Simulation summary

formula  space group  case  functional  remark  result
monoclinic In2AlCrS6  #15  -  r2SCAN meta-GGA  without LO-TO splitting  top zone-centre optical mode 390 cm^-1
tetragonal Ag2CdGeO4  #82  mobile electrons  r²SCAN+SOC  The undoped crystal's own electrons and holes change the coefficient by 10 μV/K or more up to 10¹⁹ per cm³ at 300 K, up to 10²⁰ at 600 K and up to 10²⁰ at 900 K, and the second set's often at heavier doping and lower temperature too. Those values hang on the overlap, and on giving electrons and holes the same relaxation time. r2SCAN can close a real gap. HSE06 gives these bands a gap of 0.83 eV  S (900 K, doping 1e+18 cm⁻³) -58 μV K⁻¹; S (900 K, doping 1e+19 cm⁻³) -60 μV K⁻¹; S (900 K, doping 1e+20 cm⁻³) -75 μV K⁻¹